Q: What does r2SCAN+SOC give for a neutral V(Au) center in Au₄Ag₄Sn [I4/mmm] (27 atoms/cell)?
A: The density of states within about 0.4 eV of the Fermi level is 0.280 states/eV per atom.

Q: What does optB88-vdW give for Ca₃LaSn₁₂ [P4/mmm]?
A: The density of states within about 0.4 eV of the Fermi level is 0.465 states/eV per atom.

Q: What does DFT (PBEsol) give for a Ti(Sn) center in NiAs-type AuSn (1 out of 16)?
A: The density of states within about 0.4 eV of the Fermi level is 0.447 states/eV per atom, the spin polarisation near the Fermi level is 10.10 %, the net spin moment of the cell is 0.988 μB and the largest spin moment on one atom is 0.657 μB.

Q: What does GFN1-xTB (tight binding) give for a Bi(Mo) center (site 2 of 2) in ZrMo₃S₈ [P6̄m2] (1 out of 9)?
A: The density of states within about 0.4 eV of the Fermi level is 0.202 states/eV per atom.